Simulation summary

We ran r2SCAN+rVV10 on the band of the symmetric N-H stretch of weakly hydrogen-bonded NH2 bonded to Hf and Si (one mode per cell) at the reacting site after the step N-HfCl3* + NH3 → N-HfCl2(NH2)* + HCl (earlier: HfCl4 binds at N-H and loses Cl as HCl) on β-Si3N4(0001) with 6.0 NH2/nm² and 6.0 NH/nm² (1.5 nm² cell) (remark: the product may have lower forms) and found that its d_avg of the bonds involved in the stretching mode is 1.012 Å, its axial component of the bond's Cartesian interatomic force constant is 41.3 eV/Å² and its hydrogen-bonded H···N separation is 2.37 Å. We ran rev-vdW-DF2 on the band of the antisymmetric Mo-F stretch of F bonded to Mo (mixed with the skeletal bend at Al bonded to six O; one mode per cell) at the reacting site after the step O-H* + O-MoF5* → (O)2MoF4* + HF (earlier: MoF6 binds at O-H and loses F as HF) on hydroxylated alpha-Al2O3 (0001) carrying 15.3 × 10¹⁴ bridging OH/cm² (1.4 nm² cell) (remark: the product may have lower forms) and found that its d_avg of the bonds involved in the stretching mode is 1.939 Å. When the band of the O-H stretch of OH bonded to Hf (one mode per cell) at the reacting site after the step Hf-O-H* + ZrCl4 → Hf-O-ZrCl3* + HCl (earlier: HfCl4 binds at O-H and loses Cl as HCl, then H2O replaces the grafted group's Cl with OH, releasing HCl (three times)) on (101) surface of α-cristobalite SiO2 with 4.9 Q³ silanols/nm² (1.6 nm² cell) is calculated with DFT-PBEsol (remark: the product may have lower forms), the d_avg of the bonds involved in the stretching mode is 0.969 Å. We ran DFT-PBEsol on the band of the Si-H stretch of SiH bonded to three Si (2 modes per cell) at the reacting site after the step N-H* + MoO2Cl2 → N-MoO2Cl* + HCl on Si(100)-(2×1), with one NH2 and one H on each dimer, and every NH2 on the same side of the row (1.2 nm² cell) (remark: the product may have lower forms) and found that its d_avg of the bonds involved in the stretching mode is 1.507 Å. We ran rev-vdW-DF2 on the band of the Hf-O stretch of OH bonded to Hf (mixed with the motion of the slab's own bonds; one mode per cell) at the reacting site before the step O-H* + HfBr4 → O-HfBr3* + HBr on hydroxyl-terminated monoclinic HfO2(-111) with 2.3 terminal and 2.3 bridged OH per nm² (1.3 nm² cell) and found that its d_avg of the bonds involved in the stretching mode is 2.050 Å. When the band of the N-N stretch of NH bonded to Al and N (mixed with the skeletal bend at Al bonded to four N; one mode per cell) at the reacting site after the step N2H4(g) → N2H3* + H* (at two bonded surface atoms (bare Al and bare N)) on clean AlN(10-10) (1.2 nm² cell) is calculated with DFT-PBEsol (remark: the product may have lower forms), the d_avg of the bonds involved in the stretching mode is 1.461 Å. We ran DFT-PBEsol on the band of the Ge-H stretch of GeH bonded to three Ge (one mode per cell) at the reacting site before the step Ge-H* + SiMe3(NMe2) → Ge-SiMe3* + HNMe2 on H-passivated Ge(100)-2×1 surface made up of H–Ge–Ge–H dimers (1.3 nm² cell) and found that its d_avg of the bonds involved in the stretching mode is 1.549 Å. When the band of the antisymmetric Mo-O stretch of O bonded to Mo and Ru (one mode per cell) at the reacting site after the step MoO2Cl2 → MoO2Cl* + Cl* on adsorbate-free Ru(0001) (1.0 nm² cell) is calculated with r2SCAN+rVV10 (remark: the product may have lower forms), the d_avg of the bonds involved in the stretching mode is 1.778 Å and the axial component of the bond's Cartesian interatomic force constant is 28.6 eV/Å².